Simulation summary

## baddeleyite (zirconium dioxide), Si replacing Zr, charge +1, spin 1/2, about C1 symmetry, nucleus: Zr with 7 O at 2.03 to 2.29 Å, 2.12 Å from the atom with the most spin
PBEsol on HSE06 geometries results
remark: the isotropic part is numerically unsure by about 3 MHz; the isotropic part lacks core polarization
isotropic component of the ⁹¹Zr hyperfine tensor: 8.64 MHz